Simulation summary

An O atom (bonded to 2 In and 1 Zn; 3.59 Å from the defect) at an O vacancy (charge 0; the missing O was bonded to 2 In and 1 Zn; nearest metals In at 1.8 Å, In at 1.9 Å, Zn at 2.0 Å, Ga at 3.0 Å and Zn at 3.4 Å) in a-InGaZnO4 (cooling rate 3 K/ps) was studied in LAK on r2SCAN geometries (remark: such values missed their lab check; a learned potential made the glass; the sign means little, as η is near 1), where its ¹⁷O quadrupole coupling constant (C_Q) equals 4.47 MHz.
Within RPBE ΔSCF on r2SCAN+rVV10 geometries, a Cl atom (bonded to 3 Ru of the surface; one of 2 alike) of the adsorbed product of the step MoO2Cl* → MoO2* + Cl* (earlier: MoO2Cl2 dissociates at its bond to Cl) on bare Ru(0001) (coverage 0.99 per nm²) (remark: its lab check passed, but had no case like this; the product may have lower forms) is found to have a Cl 2p3/2 BE (vs. EF, one-point calibration to experiment) of 198.85 eV.
Within ωB97M-V//ωB97X-D3(BJ), the F-loss channel forming WHF2⁻ in DEA to gaseous WHF3 (remark: not checked against measurements; a ground state's spin is unsure) is found to have a thermochemical threshold Eth(0 K) of 4.41 eV.
an unsupported 6-cation-layer ZrO2 (001) slab cleaved from the tetragonal P42/nmc phase (orientation given for a 3.6 × 3.6 × 5.2 Å bulk cell, uncapped film at its equilibrium in-plane lattice constants, areas referred to the as-cut film) was studied in r2SCAN+rVV10 (remark: not checked against measurements), where its relative energy of the parent bulk polymorph, referenced to bulk monoclinic P21/c equals 60.9 meV per cation.
Within rev-vdW-DF2, the reaction TiCpCl3(g) + 7/4 Si2H6(g) → TiSi2(s) + 3/2 SiCl2(g) + 5/2 C2H4(g) + 11/4 H2(g) (remark: this method missed its lab check, putting depositions too far uphill) is found to have a ΔE_rxn (electronic) of 2.17 eV, a ΔrG at 200 °C, pi = 1 bar for every gas of -0.25 eV, a ΔrG at 300 °C, pi = 1 bar for every gas of -0.77 eV and a ΔrG at 400 °C, pi = 1 bar for every gas of -1.27 eV.
hydrogen interstitial defect in amorphous In-Ga-Zn oxide of metal composition In:Ga:Zn = 5:1:3 (number of atoms: 168, sample index: 3, Fermi level: CBM, reference: ½H2) was studied in HISS (remark: a learned potential made the glass; not checked against measurements), where its formation energy of the most favorable site in the +1 charge state equals -1.12 eV and its ΔEf(q = -1) at the lowest-energy site, with q = -1 limited to the hydride equals 0.82 eV.
Within r2SCAN+rVV10 on rescaled rev-vdW-DF2 geometries, stepped Rh(211) with one Rh atom at a depth of 2.2 Å replaced by Al (remark: the same calculation in rev-vdW-DF2 missed its lab check on pure metals; the slab may have a lower magnetic state) is found to have a substitution energy of Al for Rh relative to bulk Al and bulk Rh of -2.27 eV and a segregation energy E_seg with respect to the same type of site at a depth of 4.5 Å (negative if this site is favoured) of -0.53 eV.
Within r2SCAN, an interstitial Ag atom in hydrogenated amorphous silicon containing 10 at.% hydrogen (q = +1 e, averaged over the simulation cells) (remark: a learned potential made the glass) is found to have a total spin moment at the initial state (IS) of the hop of 0 μB, a first-neighbor distance of Ag at the starting point of the migration path of 2.26 Å and a deformation energy of the glass, initial site of the hop of -0.19 eV.
Within PBEsol ΔSCF on r2SCAN+rVV10 geometries, an O atom (bonded to C; O-C 1.17 Å) of intact adsorbed CoCp(CO)2 on (2×2)-O_fcc/Ir(111) at θ_O = 0.25 (adsorbate coverage of 0.98 per nm²) (remark: not checked against measurements; partly dissociated, with a bond stretched by over 18%; at best metastable, as a reacted form is lower; a bond of the surface opens) is found to have a core-level O 1s binding-energy shift (relative to O bonded to C in gaseous CoCp(CO)2, after adding the adsorbate-free surface's work function) of -2.22 eV.
Within LC-ωPBE-D3(BJ)/SMD//B3LYP-D4, acid hydrolysis of the Si–N bond in the silicon nitride cluster model Si(NH2)2F-NHSiH3 by H3O⁺ in aqueous solution (microsolvated by 2 extra waters, 1 mol/L etchant, associative route) (remark: this method missed its lab check) is found to have a Gibbs free energy of the reactant complex relative to the separated reactants at 25 °C of -15.0 kJ/mol, a relative Gibbs energy of TS1 (Si-O formation, 25 °C, separated reactants taken as zero) of -4.9 kJ/mol, a free energy of intermediate 1 (adduct) at 25 °C with respect to the separated reactants of -24.7 kJ/mol, a G(TS2, 3 H transfers) − G(separated reactants) at 25 °C of -15.8 kJ/mol, a relative Gibbs energy of the adduct INT2 (25 °C, separated reactants as zero) of -83.2 kJ/mol and a Gibbs energy of the third activated complex (Si-O bond forming) minus the summed Gibbs energies of the individual reactants at 25 °C of -58.4 kJ/mol.
The reaction O-HfCl3* + iPrOH → O-HfCl2(OiPr)* + HCl (co-reactant's ligand exchange; following O-H* + HfCl4 → O-HfCl3* + HCl; the grafted Hf is bonded to one O and one OH of the surface) on α-cristobalite SiO2(101) with single silanols (one OH per surface Si) at 4.9 per nm² (in-plane supercell area 1.63 nm²) was studied in transition-state theory on rev-vdW-DF2//r2SCAN+rVV10 (remark: r2SCAN+rVV10 missed its lab check on barriers; the products lie above the transition state), where its common logarithm of the barrier-crossing frequency per free site, in s⁻¹, from the gas at 1 Torr and 200 °C equals 2.8, its common logarithm of the barrier-crossing frequency per free site, in s⁻¹, from the gas at 1 Torr and 300 °C equals 2.4, its common logarithm of the barrier-crossing frequency per free site, in s⁻¹, from the gas at 1 Torr and 400 °C equals 2.1, its log10 of the rate constant in s⁻¹ from the adsorbed state at 100 °C equals 2.5, its log10 of the rate constant in s⁻¹ from the adsorbed state at 200 °C equals 4.7 and its log10 of the rate constant in s⁻¹ from the adsorbed state at 300 °C equals 6.2.
Within HSE06 on r2SCAN geometries, a Zn atom (neighbours O at 1.88, 1.95, 1.97 and 2.08 Å; nearest metal Zn at 2.70 Å; 4.21 Å from the defect) at interstitial H (charge 0; as H on metal; nearest metals Zn at 1.8 Å, Zn at 1.8 Å, Zn at 2.6 Å, Zn at 2.7 Å and Zn at 3.1 Å) in amorphous oxide of Ga and Zn in the atomic ratio 1:5 (remark: a learned potential made the glass; the structure isn't a minimum in HSE06; the isotropic part lacks core polarization; this form is never the stable one in HSE06) is found to have an A_iso(⁶⁷Zn) of -8.7 MHz, a ⁶⁷Zn hyperfine coupling Axx (smallest-magnitude principal value) of -6.1 MHz, a ⁶⁷Zn HFC tensor principal value of intermediate magnitude of -9.8 MHz and a principal value of A(⁶⁷Zn) with the largest magnitude of -10.3 MHz.
BuPO3H2 adsorbed on bare α-MoO3(010) (undissociated, 0.77 molecules/nm²) was studied in r2SCAN+rVV10, where its adsorbate net charge from Bader analysis equals 0.15 e and its vacuum level shift upon adsorption equals -0.84 eV.
The etch step CCl4(g) → CCl2 (on 2 Cu) + 2 Cl (each on 2 Cu), where the CCl2 is held only through its Cl, with no bond from its C to the surface (CCl4 breaking its C-Cl bond) on (110)-oriented copper with a clean surface (1.08 nm² slab cell) was studied in RPBE//r2SCAN+rVV10 (remark: not checked against measurements; a far lower form of the product probably exists; a structure isn't fully relaxed), where its energy of reaction, separated reactants to product equals -0.83 eV.
Within r2SCAN+rVV10, a short-circuited capacitor of tetragonal P4mm BaTiO3(001) with Ni-terminated NiAl(001) electrodes (single-domain BaO-terminated slab, 17 cation layers thick, CsCl-type NiAl constrained to the slab's in-plane lattice, abrupt contacts, polarization directed away from the contact where layer numbering starts) (remark: not checked against measurements) is found to have a mean cation Bader charge q_Bader in cation plane 7 of 1.56 e, a mean cation Bader charge q_Bader in cation plane 8 of 2.29 e, a mean cation Bader charge q_Bader in cation plane 9 of 1.56 e, a mean cation Bader charge q_Bader in cation plane 10 of 2.29 e, a mean cation Bader charge q_Bader in cation plane 11 of 1.56 e and a mean cation Bader charge q_Bader in cation plane 12 of 2.29 e.
the gas-phase dissociative ionization e⁻ + CuF(NH2) → CuF + NH2⁺ + 2 e⁻ was studied in ωB97M-V//ωB97X-D3(BJ) (remark: not checked against measurements; the double hybrid and the other functionals disagree), where its thermochemical threshold Eth(0 K) equals 13.69 eV.
The reaction Si-N + H2S → Si-SH + H-N of one molecule with one Si-N bond in a-SiN:H with 20 at.% H (Si44N62H26 model) (cleavage of one typical 1.77 Å bond between the attacked Si (bonded to 1 H, 3 N) and N (bonded to 3 Si, at 106° and 126° to the cleaved bond)) was studied in r2SCAN on r2SCAN+rVV10 geometries (remark: not checked against measurements; the glass is a bond-switching model), where its relative energy ΔE of the reactant complex (free gas + empty glass = 0) equals 1.75 eV.
The reaction H2O(g) → OH* + H* (dissociative adsorption) at neighbouring atoms of two dimers in one row (bare Ge and bare Ge) on bare silicon (001) wafer surface, 2×1 reconstructed (in-plane supercell area 2.36 nm²) was studied in RPBE//r2SCAN+rVV10 (remark: not checked against measurements; a state with two lone dangling bonds may have a lower, spin-polarized form), where its product energy referenced to the separated reactants equals -0.38 eV.
Within r2SCAN, an O atom (bonded to 2 In and 1 Ga; 2.87 Å from the defect) at an O vacancy (charge +2; the missing O was bonded to 2 In and 2 Zn; nearest metals In at 2.2 Å, Zn at 2.3 Å, Zn at 2.4 Å, In at 2.5 Å and In at 3.4 Å) in In-Ga-Zn oxide (amorphous, 4:2:3 metal atomic ratio) (remark: not checked against measurements; a learned potential made the glass; without the cell's charged background, about 0.2 eV higher per unit of positive charge; with the core hole its sign may differ) is found to have an initial-state O 1s core-level binding energy shift relative to the O average in the defect-free film of 0.62 eV and an initial-state oxygen 1s core-electron binding energy minus that of the same atom without the defect of 0.33 eV.
Within r2SCAN ΔSCF on r2SCAN+rVV10 geometries, a surface Mo atom (bonded to 2 O and 10 Mo, and to O of the adsorbate; 1.1 Å below the adsorbate-free surface's top heavy atom) beside intact adsorbed OH on Mo(110) surface with a 1/2 ML (2×1) oxygen overlayer in threefold sites (adsorbate coverage of 0.89 per nm²) is found to have a Mo 3d5/2 BE (vs. EF, one-point calibration to experiment) of 228.42 eV, a Mo 3d5/2 chemical shift referenced to the substrate's own Mo 3d5/2 line of 0.53 eV, an initial-state contribution to the Mo 3d5/2 core-level shift relative to the substrate peak of 0.66 eV and a final-state component of the Mo 3d5/2 CLS (referenced to the substrate line) of -0.13 eV.
Within r2SCAN ΔSCF, an O atom (neighbours Ga at 1.80 Å (which has 4 O), Ga at 1.91 Å (6 O), Ga at 1.94 Å (6 O)) in amorphous In-Ga oxide (In:Ga = 1:5) (defect-free, quenched sample 2) (remark: not checked against measurements; a learned potential made the glass) is found to have an O 1s core-level binding energy shift relative to the O average in the defect-free film of -0.36 eV.
Within r2SCAN+rVV10, tetragonal (P42/nmc) ZrO2 co-doped with 6.25 at.% La and 3.12 at.% W (cation basis) (stress-free, Zr29La2WO64 SQS supercell, one configuration) (remark: not checked against measurements) is found to have a ⟨ε∞⟩ of 5.09.
Within LAK on r2SCAN geometries, a Ga atom (bonded to 4 O; 3.03 Å from the defect) at an O vacancy holding two H (charge +2; as one H on metal and a hydroxyl; the missing O was bonded to 1 In, 2 Ga and 1 Zn; nearest metals Zn at 1.8 Å, In at 2.0 Å, Ga at 2.4 Å, Ga at 2.8 Å and Ga at 3.2 Å) in amorphous In-Ga-Zn oxide (In:Ga:Zn = 1:2:1) (remark: such values missed their lab check; a learned potential made the glass; includes a lasting rearrangement of the glass) is found to have a ⁷¹Ga quadrupole coupling C_Q (eQV_zz/h) of 15.2 MHz.
Within rev-vdW-DF2, an adlayer of CHC on Si-terminated hexagonal MoSi2(10-11) (1.07 nm² cell) (remark: not checked against measurements; lies above a mixture of thinner and denser layers in rev-vdW-DF2) is found to have an E_form per adsorbate (mean, 5.6 nm⁻², reference states CH4(g), H2(g)) of 2.93 eV.